Within r²SCAN+rVV10, RbTlGeS3 (space group C2/m) is found to have an electron mass (along b) of 0.79 m_e, an electron mass (at 16° from a) of 0.93 m_e and an electron mass (at 16° from the normal to the ab plane) of 2.4 m_e.
Within DFT-r2SCAN, RbGaP4O12 (space group C2/m) is found to have an electron mass (at 5° from c) of 0.55 m_e, an electron mass (along b) of 0.63 m_e and an electron mass (at 5° from the normal to the bc plane) of 0.64 m_e.
monoclinic C10H5BrCl2N2 (space group P21, monoclinic) was studied in r²SCAN+rVV10, where its electron mass (along b) equals 3.0 m_e, its electron mass (at 22° from [101]) equals 13 m_e and its electron mass (at 3° from [10−1]) equals 31 m_e.
Within DFT-r2SCAN, monoclinic CdGe(PO4)2 (space group C2/m, monoclinic) is found to have an electron mass (at 10° from [101]) of 0.40 m_e, an electron mass (along b) of 0.42 m_e and an electron mass (at 2° from [10−1]) of 0.47 m_e.